DFT (r2SCAN) run on ThB2C2 in P4/mbm finished: shear modulus = 145 GPa, elastic modulus (E) = 352 GPa
DFT (r2SCAN) run on Sc5GeS5 in C2/m finished: shear modulus = 58 GPa, elastic modulus (E) = 142 GPa